(0001) surface of α-Al2O3, hydroxylated with 15.3 bridging OH per nm², reaction O-GaEt2* + H2O → O-GaEt(OH)* + C2H6 (co-reactant's ligand exchange; following O-H* + GaEt3 → O-GaEt2* + C2H6; the grafted Ga is bonded to one O and one OH of the surface), simulation cell of area 1.37 nm² by RPBE//r2SCAN+rVV10 (remark: r2SCAN+rVV10 missed its lab check on barriers) → E_a (from the adsorbed state) 0.95 eV, TS energy relative to isolated reactants 0.75 eV, reverse activation energy relative to the adsorbed products 1.97 eV
wurtzite AlN (P63mc), W on Al's site, charge 0, spin 3/2, about Cs symmetry, nucleus: Al with 4 N at 1.87 to 1.90 Å, 3.18 Å from the atom with the most spin, mean of 2 alike by PBEsol on HSE06 geometries (remark: the ground state is unsure; the isotropic part lacks core polarization) → isotropic component of the aluminum-27 hyperfine interaction 14.8 MHz, ²⁷Al dipolar hyperfine coupling b (A_∥ = a_iso + 2b) 0.91 MHz
Ga solute atom at the Σ9 (114) symmetric tilt grain boundary about the [1-10] axis in body-centred cubic Mo, Γ = 1/0.84 atoms/nm² by r2SCAN (remark: not checked against measurements) → FS segregation energy with the solute in its most stable site on either fracture surface, substitutional site in bulk Mo as zero (negative = bound) -1.92 eV
the gas-phase protolysis MoOF4 + (CH3)3CNH2 → MoO((CH3)3CNH)F3 + HF by ωB97M-V//ωB97X-D3(BJ) (remark: this method missed its lab check on transition metals' reaction enthalpies) → enthalpy change from reactants to products at 298 K 11.8 kJ/mol, ΔG of reaction at 100 °C and 1 bar 22.9 kJ/mol, ΔG of reaction at 200 °C and 1 bar 26.3 kJ/mol, ΔG of reaction at 300 °C and 1 bar 29.5 kJ/mol, ΔG of reaction at 400 °C and 1 bar 32.8 kJ/mol
C (Fd-3m), As on C's site next to interstitial H, net spin 1 μB at charge +1 and 0 μB at charge 0, in a metastable form at charge 0 by HSE06 (remark: the pair isn't bound at some charges; such values missed their lab check) → ΔE_rel at q = +1, initial geometry q = 0 0.23 eV, HR factor, q = +1, starting at the q = 0 geometry 2.3, effective mode energy in charge state +1, one-dimensional +1/0 configuration coordinate 98 meV, ΔE_rel at q = 0, initial geometry q = +1 0.25 eV, HR factor, q = 0, starting at the q = +1 geometry 2.7, effective mode energy in charge state 0, one-dimensional +1/0 configuration coordinate 91 meV
HfZrO4 (Pc, no. 7), O interstitial (O_i), net spin moment: 1 μB for charge -1, 0 μB for charge -2 by HSE06 (remark: one charge is never the lowest (negative U); such energies were too low in their lab check) → vertical emission energy for radiative capture of an electron by the defect in charge state -1 2.02 eV, vertical photoionisation energy for electron release from charge state -2 5.33 eV
B-Nb2O5 (C2/c), La on Nb's site by DD-RSH-CAM (remark: this charge state isn't settled) → d_min(La–O), q = +4 2.26 Å, La off-site displacement, q = +4 0.80 Å
bare InAs(110), etch step HF(g) → F (on 1 In) + H (on 1 As) (HF splitting its H-F bond, starting over In and As), 1.57 nm² cell by transition-state theory on RPBE//r2SCAN+rVV10 (remark: not checked against measurements) → common logarithm of the rate in s⁻¹ per empty site for crossing the barrier from the gas at 1 Torr and 25 °C 1.0, common logarithm of the rate in s⁻¹ per empty site for crossing the barrier from the gas at 1 Torr and 250 °C 1.8, common logarithm of the rate in s⁻¹ per empty site for crossing the barrier from the gas at 1 Torr and 600 °C 2.4, log10 of the elementary-step rate constant in s⁻¹ from the adsorbed state at T = 25 °C 6.9, log10 of the elementary-step rate constant in s⁻¹ from the adsorbed state at T = 250 °C 9.3
the reaction Ru(CH3CH(CH2)CH3)F4* → Ru(CH3C(CH2)CH3)F4* + H* on Al/Ru-terminated RuAl(110) by harmonic transition-state theory on r2SCAN+rVV10//rev-vdW-DF2 (remark: the same calculation in rev-vdW-DF2 missed its lab check on barriers; the slab's lower magnetic state isn't used) → log10 of the forward rate coefficient in s⁻¹ at 200 °C 5.1, log10 of the forward rate coefficient in s⁻¹ at 300 °C 6.4, log10 of the forward rate coefficient in s⁻¹ at 400 °C 7.3, log10 of the reverse rate coefficient in s⁻¹ per surface site at 300 °C, for unit coverages of the reacting species -1.1
amorphous La2Si2O7, reaction Si-O + H2 → Si-H + H-O of one molecule with one Si-O bond, at one 1.64 Å bond picked for a low product, with the attacked Si bonded to 4 O, and the leaving O to 1 Si and 2 La at angles of 96° and 108° to the bond by r2SCAN on r2SCAN+rVV10 geometries (remark: barely checked against measurements; a learned potential made the glass; other bonds change too; probably about 0.2 eV too low, to judge by coupled cluster on molecules; the search is unsure in glasses with a metal; the highest of 3 saddles; includes the molecule's move from another atom, where it may react more easily; a higher saddle may lie on the way) → energy barrier relative to the most stable pre-reaction complex at the bond 1.24 eV
SiO2 on polar-face GaN, O atom (bonded to 3 Ga at 1.96 to 2.03 Å; 0.1 Å from the defect's centre; 1.3 Å into the GaN from the interface at the Ga face (0001) of GaN) at an N vacancy (charge +1; 1.3 Å into the GaN from the interface at the Ga face (0001) of GaN) in a stack by HSE06 ΔSCF (remark: atoms' shifts narrowly missed their lab check; one small model of the interface; atoms move off their sites; includes this model's interface dipole) → O 1s binding energy shift relative to the average inside the defect-free amorphous SiO2 0.30 eV
HfO2 (amorphous, bare surface), O atom (in OH; bonded to H, and to Hf of the surface; accepting an H bond from O) of reacted H2O (split into OH (on Hf) and H (on O)), adsorbed at an areal density of 0.84/nm² by r2SCAN+rVV10 (remark: one small patch, and a learned potential made the glass; other products may be lower) → d(O–H) 0.96 Å, distance from adsorbate O to the bonded surface Hf atom 2.02 Å, d(H···A) of the H-bond accepted from O 1.62 Å, z coordinate relative to the highest non-hydrogen atom of the slab without adsorbate 0.1 Å
gas-phase ligand-exchange reaction WH(CH3)5 + BH3 → WH2(CH3)4 + BH2CH3 by ωB97X-D3(BJ) → newly formed W–H bond distance in product 1 1.68 Å, Mayer bond order between the newly bonded W and H atoms in the first product 0.92, W Hirshfeld charge (first product) 0.54 e, r(B–C) for the bond formed in the second product 1.56 Å, Mayer bond order (MBO) of the newly formed B–C bond in the second product 1.16, q_Hirshfeld(B) in product 2 0.18 e
O_i near the Al2O3/4H-SiC(0001) interface, 0.4 Å into the amorphous Al2O3 from interface 2, the C face, (000-1), of 4H-SiC against Al2O3, bonded to 3 Si at charge +2, bonded to 2 Al + 1 C at charge -2 by HSE06 (remark: one site in one model; includes a wider rearrangement of the stack; the defect moves or rebonds away from this site; its depth differs with its charge; this method missed its lab check; includes rebonding) → 1D configuration coordinate offset ΔQ, charge states +2/-2 21.6 amu^½ Å
bromellite (BeO), migration of the B interstitial, path: the lowest for long-range travel, charge +3 by HSE06 (remark: depends on the cell's size; not checked against measurements) → migration barrier 1.84 eV, activation volume for migration (positive when the barrier increases with pressure) 7.4 Å^3, slope of migration energy vs. tensile biaxial strain in the (001) plane -167 meV/%, smallest signed change in migration barrier per unit tensile strain over all orientations, uniaxial stress along [100] -100 meV/%, (∂E_m/∂ε)_max over orientations, uniaxial stress along [100], tension positive -39 meV/%
germanium diffusion along the CSL heterointerface of Cu(111) and N-terminated TaN(0001) in the WC structure, periodic interface cell with 4:3 surface cells, 30° between the lattices, TaN strain -0.6% × -0.6% by PBEsol (remark: the same calculation in r2SCAN missed its lab check; an idealized interface) → energy of Ge in the substitutional position above its ground-state configuration there 0.00 eV, energy difference between the substitutional Ge–vacancy pair on Cu sites and the most stable state of Ge there 0.34 eV